Formula, Case, Functional, Remark, Result
antipolar Pbca phase of HfO2 with 3.12% cation-site Nb and 1.56% anion-site N substitution, "relaxed lattice parameters and positions (zero stress), one Hf31NbO63N SQS, no configurational averaging", r2SCAN+rVV10, -, average Bader charge per Nb atom 2.70 e; average Bader charge per Hf atom 2.73 e; average Bader charge per O atom -1.36 e; average Bader charge per N atom -1.48 e
clean monoclinic ZrO2(-111) surface, "C atom (bonded to 2 H, O and C) of intact adsorbed EtOH, surface concentration Γ = 0.75 nm⁻²", PBEsol ΔSCF on r2SCAN+rVV10 geometries, "its lab check passed, but had no case like this", "C 1s binding energy (referenced to the vacuum level of the adsorbate-free surface, calibrated to one measured line) 291.77 eV"
C54-TiSi2, axes labelled so that c > b > a, r2SCAN meta-GGA, not checked against measurements, "product of bulk resistivity and electron mean free path for current along a, with constant mean free path 10.7 ×10⁻¹⁶ Ω m²; ρ₀λ product along b (constant mean free path approximation) 12.1 ×10⁻¹⁶ Ω m²; resistivity–mean free path product for transport along c, constant-λ approximation 13.8 ×10⁻¹⁶ Ω m²; ρλ averaged over directions at constant λ 12.1 ×10⁻¹⁶ Ω m²"
diamond-cubic Ge, "substitutional Se, q = +1, 1 unpaired spin, defect density 1e20 cm⁻³, without phonon-carrier scattering", PBEsol (partly with r2SCAN force constants) + T-matrix and Boltzmann transport, "the same calculation in r2SCAN missed its lab check on dopants that give free carriers; leaves out scattering by the defect's spin or reorientation; from a small supercell, whose images affect the defect strongly; the host's gap nearly or wholly closes in this functional; sensitive to a small gap between the defect's levels", lattice thermal conductivity κL at 300 K for a boundary mean free path of 20 nm 6.14 W m⁻¹ K⁻¹; lattice thermal conductivity κL at 300 K for a boundary mean free path of 100 nm 11.7 W m⁻¹ K⁻¹; lattice thermal conductivity κL at 300 K for a boundary mean free path of 1000 nm 19.9 W m⁻¹ K⁻¹